Task: estimate the DD-RSH-CAM result for a Sc-on-Al substitution in wurtzite AlN.
Answer: distance from the Sc atom to its nearest neighbour, N (charge +1) 2.01 Å, displacement of the Sc atom from the lattice site (charge +1) 0.11 Å, distance from the Sc atom to its nearest neighbour, N (charge 0) 2.02 Å, displacement of the Sc atom from the lattice site (charge 0) 0.06 Å, distance from the Sc atom to its nearest neighbour, N (charge -1) 2.05 Å and displacement of the Sc atom from the lattice site (charge -1) 0.14 Å